First-principles data

With DFT (PBEsol), we obtain for tetragonal CCrNV (space group P4/mmm, #123) (remark: without LO-TO splitting) a highest zone-center phonon of 572 cm⁻¹.

Calculations on Hf2W2NbN5 (space group Cm) (on the lattice of Hf2Ti2NbN5) with DFT (PBE) yield a density of states within about 0.2 eV of the Fermi level of 0.297 states/eV per atom.

Calculations on monoclinic Cd<sub>5</sub>HgTe<sub>6</sub> (space group Cm, #8) with PET-MAD-S 1.6 (machine-learned potential) yield a volume of 35.2 Å³ per atom.

With PBEsol0, we obtain for rhombohedral CuK<sub>5</sub>Sb<sub>2</sub> (space group R-3m, #166) (+2.4% (0001) biaxial strain) a calculated band gap of 1.95 eV.

With PBE0@PBE, we obtain for monoclinic HfS<sub>4</sub>Zr (space group P2/m, #10) a calculated band gap of 2.28 eV.

Calculations on B27 SiTi with DFT (PBEsol) yield a density of states within about 0.2 eV of the Fermi level of 0.311 states/eV per atom.

Calculations on orthorhombic C<sub>5</sub>Mo<sub>2</sub>Ta<sub>3</sub> (space group Immm, #71) (+1% (100) biaxial strain) with DFT (PBE) yield a density of states within about 0.2 eV of the Fermi level of 0.455 states/eV per atom, an energy relative to the unstrained cell of 4.453 meV/atom and a mean in-plane stress, positive in tension of 6.432 GPa.

Calculations on trigonal AlNTi (space group P31m, #157) with MACE-MPA-0 (machine-learned potential) yield a volume of 11.5 Å³ per atom.